Simulation summary

According to GGA-PBE, tetragonal YSc<sub>2</sub>GaN<sub>4</sub> (space group I4/mmm, no. 139) has an effective mass of electrons of 0.31 m₀.
At the GGA-PBE level, rhombohedral ordered LiTa<sub>0.5</sub>Nb<sub>0.5</sub>O<sub>3</sub> (space group R3, no. 146) (+1.2% (0001) biaxial strain) (remark: doubtful) shows an effective mass of electrons of 3.01 m₀.
At the AM05 level, rhombohedral TaRuCN (space group R3m, no. 160) (remark: doubtful: the gap is so narrow that the bands may be inverted) shows an effective mass of electrons of 0.55 m₀.
At the GGA-PBE level, cubic Sr<sub>4</sub>SiIBr<sub>3</sub> (space group P-43m, no. 215) (remark: doubtful: the gap is so narrow that the bands may be inverted) shows an effective mass of electrons of 0.13 m₀.
At the GGA-PBEsol level, cubic CsRbPtI<sub>6</sub> (space group F-43m, no. 216) (-0.8% (111) biaxial strain) (remark: doubtful: the gap is so narrow that the bands may be inverted) shows an effective mass of electrons of 0.30 m₀.
At the GGA-PBE level, chalcopyrite beryllium silicon nitride (space group I-42d, no. 122) (uniaxial strain ∥ [001]: +1.6%) shows an effective mass of electrons of 0.38 m₀.
According to GGA-PBEsol, cubic ordered PbZr<sub>0.5</sub>Ti<sub>0.5</sub>O<sub>3</sub> (space group Fm-3m, no. 225) (remark: doubtful) has an effective mass of electrons of 0.71 m₀.
According to AM05, tetragonal Li<sub>4</sub>AsH (space group I4<sub>1</sub>/a, no. 88) (uniaxial strain ∥ [001]: -2.25%, transverse dimensions constant) has an effective mass of electrons of 0.31 m₀.
According to GGA-PBEsol, ZnCr2O4 (space group I41/amd) has an effective mass of electrons of 0.90 m₀.
At the BLYP level, PbHfSi3O9 (space group P-6c2) shows an effective mass of electrons of 1.72 m₀.
At the GGA-PBEsol level, tetragonal TaSbO<sub>5</sub> (space group I4mm, no. 107) (under an applied pressure of 2.5 GPa) shows an effective mass of electrons of 1.21 m₀.
At the GGA-PBEsol level, monoclinic BaPbZr<sub>2</sub>O<sub>6</sub> (space group Cm, no. 8) (-1.5% (100) biaxial strain) shows an effective mass of electrons of 0.60 m₀.
At the AM05 level, trigonal ordered ZnS<sub>0.5</sub>Se<sub>0.5</sub> (space group P3m1, no. 156) (+1% (0001) biaxial strain) shows an effective mass of electrons of 0.14 m₀.
At the r2SCAN meta-GGA level, Al4TeSe2S (space group P3m1) shows an effective mass of electrons of 0.71 m₀.
According to GGA-PBEsol, alpha-quartz silica (-1.5% (11-20) biaxial strain) has an effective mass of electrons of 0.50 m₀. As measured, SiO2 (amorphous) has an electron mass of 0.5 m_e (film, tunnelling effective mass, thermally grown thin oxide, Fowler-Nordheim tunnelling).
At the optB88-vdW level, rhombohedral yttrium orthoaluminate (YAlO<sub>3</sub>) (space group R32, no. 155) shows an effective mass of electrons of 0.48 m₀.
At the GGA-PBEsol level, ZnSiN2 (space group P3m1) shows an effective mass of electrons of 0.21 m₀.
According to WC, tetragonal ordered Sc<sub>0.5</sub>In<sub>0.5</sub>N (space group P4/mmm, no. 123) has an effective mass of electrons of 0.12 m₀.
At the r2SCAN+D3(BJ)-ATM+SOC level, cubic perovskite AlLaO<sub>3</sub> (uniaxial strain ∥ [110]: +2%) shows an effective mass of electrons of 0.54 m₀.
According to MS2, cubic ordered Sn<sub>0.75</sub>Si<sub>0.25</sub>C (space group P-43m, no. 215) (+0.5% (001) biaxial strain) (remark: doubtful: the k-points may have missed a band edge, or a crossing of bands) has an effective mass of electrons of 0.42 m₀.
At the DFT-LDA level, GeSb2O6 (space group P-31m) shows an effective mass of electrons of 0.48 m₀.
At the r2SCAN+rVV10 level, BaSnS2 (space group P21/c) (-1% uniaxial strain along [010]) (remark: doubtful) shows an effective mass of electrons of 0.85 m₀.
According to GGA-PBE, rhombohedral ordered TiPtGe<sub>0.5</sub>Si<sub>0.5</sub> (space group R3m, no. 160) has an effective mass of electrons of 0.56 m₀.
According to PBE+D3(BJ), trigonal ordered In<sub>0.25</sub>Ga<sub>0.75</sub>Se (space group P3m1, no. 156) has an effective mass of electrons of 0.09 m₀.
At the GGA-PBE level, trigonal Mg<sub>2</sub>ZnSTe<sub>2</sub> (space group P3m1, no. 156) shows an effective mass of electrons of 0.16 m₀.
At the r2SCAN meta-GGA level, orthorhombic ordered HfSi<sub>0.5</sub>Ge<sub>0.5</sub>O<sub>4</sub> (space group Imm2, no. 44) shows an effective mass of electrons of 0.45 m₀.
According to DFT-LDA, ZnO (space group F-43m) (+1.5% biaxial strain in the (111) plane) has an effective mass of electrons of 0.12 m₀. As measured, unstrained ZnO (phase not stated) has an electron mass of 0.27 m_e (4 K).
At the DFT-LDA level, rhombohedral ordered Ga<sub>0.5</sub>Al<sub>1.5</sub>O<sub>3</sub> (space group R3, no. 146) shows an effective mass of electrons of 0.40 m₀.
According to mBJ, trigonal PbBeS<sub>2</sub> (space group P3m1, no. 156) has an effective mass of electrons of 0.65 m₀.
According to GGA-PBE, rhombohedral MgB<sub>2</sub>ZrO<sub>6</sub> (space group R-3, no. 148) (-1.5% (0001) biaxial strain) (remark: doubtful) has an effective mass of electrons of 2.99 m₀.
According to PW91, monoclinic Te<sub>2</sub>SiO<sub>6</sub> (space group P2<sub>1</sub>/c, no. 14) has an effective mass of electrons of 0.91 m₀.
At the r2SCAN meta-GGA level, MgO (space group Fm-3m) shows an effective mass of electrons of 0.37 m₀.